Calculated properties

L21 Zr₂TiAl; DFT (PBEsol); formation energy -0.2 eV/atom